C18H30Br2N6O8 in P-1 by r²SCAN+rVV10 → minimum hydrogen–oxygen bond distance d_min 0.98 Å, minimum hydrogen–nitrogen bond distance d_min 1.02 Å, minimum carbon–hydrogen bond distance d_min 1.08 Å, minimum carbon–oxygen bond distance d_min 1.23 Å, minimum carbon–nitrogen bond distance d_min 1.35 Å, smallest carbon–carbon separation d_min 1.37 Å
Nd₄GaSbS₉ in Aea2 by r²SCAN shifted to the HSE06 gap (remark: 4f levels left out) → direct absorption onset at α = 1 μm⁻¹ 3.14 eV, computed optical absorption onset relative to E_g 0.10 eV, direct absorption onset at α = 10 μm⁻¹ 3.33 eV, direct-transition absorption coefficient α(589 nm) 0.00 per μm, ideal solar cell efficiency for a 0.5 μm thick absorber with direct absorption only 3.1 %
KAlWO₅ in C2/c by r²SCAN shifted to the HSE06 gap → refractive index (589 nm, nearly ⊥ bc plane) 2.05, refractive index for 589 nm light polarised parallel to the b-axis 2.06, principal index of refraction at λ = 589 nm with vibration direction 3° from c 2.12
MgNi₂Ge in P6₃/mmc by DFT (r2SCAN) → resistivity–mean free path product along the worst axis 12.2 ×10⁻¹⁶ Ω m²
Na₄PrPu₃S₈ in R3̄m by r²SCAN shifted to the HSE06 gap → ordinary refractive index at 589 nm 2.59, real part of the refractive index for E ∥ c at 589 nm 2.19
Cs₂MgSe₂ in Ibam by r²SCAN+rVV10 → E_hull 0.0 meV atom⁻¹, atomisation energy per atom 3.25 eV atom⁻¹, ρ 4.07 g/cm^3
Hf₂VGe₂ in P4/mbm by DFT (r2SCAN) → N(E_F) 0.48 per eV per atom
MnNiZn₂ in Fm3̄m by DFT (r2SCAN) → magnetic moment 0.95 μ_B/atom
Fe₆IrGe in R3̄m by DFT (r2SCAN) → reflectance at a wavelength of 450 nm 50 %, reflectance at a wavelength of 550 nm 59 %, reflectance at a wavelength of 633 nm 60 %, reflectance at a wavelength of 650 nm 60 %
FrCaBiCl₆ in P312 by r²SCAN+rVV10 shifted to the HSE06 gap → direct absorption onset at α = 1 μm⁻¹ 5.14 eV, computed optical absorption onset relative to E_g 0.04 eV, direct absorption onset at α = 10 μm⁻¹ 5.21 eV, direct-transition absorption coefficient α(589 nm) 0.00 per μm, ideal solar cell efficiency for a 0.5 μm thick absorber with direct absorption only 0.0 %
MgHgS₂ in P3m1 by DFT (r2SCAN) → E_hull 89 meV atom⁻¹, atomisation energy per atom 2.89 eV atom⁻¹, ρ 5.54 g/cm^3, ΔH_f (incl. SOC) -0.874 eV atom⁻¹
FeCo₂ in I4/mmm by DFT (r2SCAN) → ε_2^inter(3 eV) 22, ε_2^inter(5 eV) 4.6